* trigonal C3 In2 N3 Zr8 in P$\bar{3}$m1, Hf replacing Zr (next to 6 C), 1 in 24: HSE ΔE$_{sub}$ -0.1 eV
* Zr3Nb2Ge3 in P63/mcm, Ga substituting for Ge, 1 in 12: r²SCAN ΔE$_{sub}$ 0.4 eV
* chalcopyrite zinc germanium arsenide, Pt replacing Ge, 1 in 8: SevenNet-l3i5 (machine-learned potential) ΔE$_{sub}$ 0.6 eV
* tetragonal Al1 Hf1 Rh4 Zn2 in P4/mmm, Pt replacing Rh, 1 in 16: r²SCAN ΔE$_{sub}$ -0.2 eV
* Ba2MgCu3Sb4 in C222, Pt substituting for Cu (4-fold site), 1 in 9: r²SCAN ΔE$_{sub}$ -0.6 eV
* monoclinic Ga1 O5 Sr1 W1 in C2/c, Ta replacing W, 1 in 4: r2SCAN+D3(BJ) (remark: doubtful: it includes the strain energy of another functional's geometry) ΔE$_{sub}$ -3.5 eV
* cubic Ir1 Rh1 Y2 in Fm$\bar{3}$m, Ag replacing Ir, 1 in 8: HSE ΔE$_{sub}$ 1.4 eV
* Ti3ZnCN in P-3m1, B substituting for C, 1 in 8: GGA-PBEsol ΔE$_{sub}$ 1.5 eV
* monoclinic Se4 Te1 V1 in C2/m, Bi replacing Te, 1 in 6: r²SCAN (remark: doubtful: it includes the strain energy of another functional's geometry) ΔE$_{sub}$ -0.4 eV
* trigonal Cd1 Mg1 O6 Zn4 in P3, Al replacing Zn (site 1 of 2), 1 in 12: r2SCAN+SOC (remark: doubtful: it includes the strain energy of another functional's geometry) ΔE$_{sub}$ -3.0 eV
* monoclinic As1 In5 P2 Sb2 in Cm, O replacing P, 1 in 6: WC (remark: doubtful: it includes the strain energy of another functional's geometry) ΔE$_{sub}$ -0.9 eV
* Al2C in P63/mmc, Pb substituting for Al, 1 in 36: rVV10 (remark: doubtful: it includes the strain energy of another functional's geometry) ΔE$_{sub}$ 3.2 eV
* Cr3Si-type Nb$_{3}$Pt, Hf replacing Nb, 1 in 24: r²SCAN ΔE$_{sub}$ -0.4 eV
* tetragonal Ag5 Cu2 in I4/mmm, Li replacing Ag (site 3 of 3), 1 in 25: r²SCAN ΔE$_{sub}$ -0.5 eV
* tetragonal Cu2 Ge1 Te4 Zn1 in I$\bar{4}$, Ta replacing Cu (site 2 of 2), 1 in 8: r²SCAN ΔE$_{sub}$ 2.0 eV
* Mg5YPt in Cmcm, Cu substituting for Mg (10-fold site), 1 in 30: AM05 (remark: doubtful: it includes the strain energy of another functional's geometry) ΔE$_{sub}$ 0.4 eV